At the r2SCAN+rVV10 level, Cu3PaTe4 in P-43m shows a formation energy from the elements of -0.2 eV/atom.

According to r2SCAN, K2ThF6 in P-62m has a formation energy from the elements of -3.9 eV/atom.

According to r2SCAN, SnRu6Mo12Se24 in P-1 has a formation energy from the elements of -0.6 eV/atom.

At the r2SCAN level, CsTaNbS4 in P21/m shows a formation energy from the elements of -1.4 eV/atom.

At the r2SCAN+rVV10 level, BaLaRh2Si2 in Pmma shows a formation energy from the elements of -0.9 eV/atom.

According to r2SCAN, V6O2N in P-31m has a formation energy from the elements of -1.3 eV/atom.

According to r2SCAN, LuCu2InO4 in P-6m2 has a formation energy from the elements of -1.9 eV/atom.

According to r2SCAN, Ca3Y2O6 in C2 has a formation energy from the elements of -3.4 eV/atom.

At the r2SCAN+rVV10 level, PaOI2 in R3m shows a formation energy from the elements of -2.2 eV/atom.

At the r2SCAN+rVV10 level, AlSbO4 in I41md shows a formation energy from the elements of -2.4 eV/atom.

According to r2SCAN+U, KNaCo2O4 in I-4 has a formation energy from the elements of -1.4 eV/atom.

At the r2SCAN level, BiCd2InO6 in R3 shows a formation energy from the elements of -1.3 eV/atom.